Computed values

compound & space group & case & theory & remark & result \\
\hline
alpha-quartz SiO2 & P3221 & B on Si's site next to N on O's site, charge -1, spin 1/2, about C1 symmetry, nucleus: O with 2 Si at 1.60 to 1.63 Å, 2.73 Å from the atom with the most spin, the lower in isotropic coupling's size of 2 such & DD-PBE0 on HSE06 geometries & - & isotropic ¹⁷O hyperfine coupling a -3.41 MHz; axial ¹⁷O hyperfine coupling b (A∥ = a + 2b) -0.99 MHz; quadrupole coupling eQVzz/h of ¹⁷O -5.62 MHz; net spin on the atom (in its Voronoi cell) 0.004 electrons \\
amorphous mixed oxide of indium, gallium and zinc in the atomic proportions 1:1:2 & - & Zn atom (bonded to 5 O; 2.57 Å from the defect) at interstitial H (charge +1; as a hydroxyl; nearest metals Zn at 2.3 Å, Zn at 2.6 Å, Zn at 2.6 Å, In at 2.7 Å and In at 2.8 Å) & HSE06 on r2SCAN geometries & such values missed their lab check; a learned potential made the glass & quadrupole coupling C_Q of ⁶⁷Zn -12.0 MHz \\
a-InGaZnO$_4$ & - & O atom (neighbours Ga at 1.78 Å (which has 3 O), Ga at 1.89 Å (6 O), Zn at 1.95 Å (4 O); 3.06 Å from the defect) at an O vacancy (charge +1; the missing O was bonded to 2 Ga and 1 Zn; nearest metals Ga at 1.7 Å, Ga at 1.8 Å, Zn at 2.0 Å, In at 3.7 Å and Zn at 3.8 Å) & HSE06 on r2SCAN geometries & a learned potential made the glass; this form is never the stable one in HSE06 & net s spin on the atom (in its PAW sphere) 0.004 electrons; net p spin on the atom (in its PAW sphere) 0.046 electrons \\
bare cubic TaN(100), distorted & - & surface Ta atom (bonded to 4 N, and to N of the adsorbate; 0.5 Å below the adsorbate-free surface's top heavy atom) beside intact adsorbed HfCp(NMe2)3, coverage 0.65 per nm² & RPBE ΔSCF on r2SCAN+rVV10 geometries & its lab check passed, but had no case like this; the thin slab distorts; the surface is metastable, as it has a lower form; the slab is probably too thin, so it may be 0.4 eV off; a bond of the surface opens & core-level Ta 4f7/2 binding-energy shift (relative to the substrate's own line) -0.64 eV \\
CH$_3$CH$_2$C(ads) → CH$_3$CHC(ads) + H(ads) on Al-terminated θ-phase CuAl$_2$(001) & - & - & rev-vdW-DF2 & this method missed its lab check; the surface itself rearranges & activation barrier from the adsorbed reactant 1.15 eV \\
elementary step SiH$_3$CH$_2$CHCH$_2$* + * → SiH$_2$CH$_2$CHCH$_2$* + H* on CoSi$_2$(111) with Si termination & - & - & rev-vdW-DF2 & this method missed its lab check & activation barrier from the adsorbed reactant 0.52 eV; energy of the transition state relative to the gas-phase reactant -0.18 eV \\
an O vacancy with added NH near the interface of amorphous Al2O3 on amorphous InGaZnO4 & - & 0.6 Å into the amorphous Al2O3 from interface 1 & r2SCAN meta-GGA & one site in one model; shallow levels aren't counted; the passivant doesn't stay bonded at the defect & stable charge with the Fermi level at the VBM of amorphous InGaZnO4 2 e; stable charge with the Fermi level at the CBM of amorphous InGaZnO4 0.00 e \\
Ir(SiH$_3$)(CO) → Ir(SiH$_3$) + CO (gas phase) & - & - & r2SCAN-D4//ωB97X-D3(BJ) & not checked against measurements; includes a large, rough spin-orbit shift & bond dissociation energy at 0 K 2.85 eV \\
dissociation of gaseous Nb(OH)3⁻ into Nb(OH)2⁻ and OH & - & - & ωB97M-V//ωB97X-D3(BJ) & not checked against measurements & dissociation energy at 0 K 4.38 eV \\
aqueous conversion of [Ta(C4H4O5)(OH)3(H2O)] (distorted octahedral, singlet, ligand bound by 1 alcohol O and 1 carboxyl O, protonated at carboxyl O) to [Ta(C4H4O5)(OH)3] (octahedral, singlet, ligand bound by 1 alcohol O and 2 carboxyl O, protonated at carboxyl O) & - & balanced by liquid water; ligand, in any protonation state: L-malate & PBE0-D3(BJ)/SMD//B3LYP-D4 with no outer waters & not checked against measurements & standard Gibbs energy change at 25 °C -2.2 kJ/mol \\
organosilicate glass (SiCOH) with CH2 as a quarter of its bridges (modelled as Si32C16O48H32) & - & reaction Si-C + H2O → Si-OH + H-C of one molecule with one Si-C bond, at one 1.86 Å bond picked for a low transition state, with the attacked Si bonded to 3 O and 1 C, and the leaving C to 2 H and 2 Si at angles of 110°, 110° and 112° to the bond & rev-vdW-DF2 on r2SCAN+rVV10 geometries & barely checked against measurements; the glass is a bond-switching model; probably about 0.2 eV too low, to judge by coupled cluster on molecules & transition-state energy (relative to the free gas and the empty glass) 1.53 eV; activation barrier (from the molecule's lowest state beside the bond) 2.03 eV \\
3-atom copper cluster on the (111) surface of aluminum & - & most favorable adsorption geometry found, cluster unreacted with the surface & DFT (PBEsol) & the same calculation in r2SCAN+rVV10 missed its lab check; a cluster changed between flat and heaped in this method & binding energy per atom against isolated adatoms (positive if bound) 0.40 eV; energy to detach one atom as an isolated adatom 0.74 eV; energy per atom relative to the bulk metal 0.52 eV; binding energy per atom against free atoms (positive if bound) 3.55 eV \\